At the r2SCAN level, TiTa2Nb3Ge3 (R3, #146) (remark: doubtful: the cell and its end members may not have kept one structure) shows a ΔE_mix vs. R3 TiNb5Ge3 and R3 TiTa5Ge3 of -1.255 meV atom⁻¹.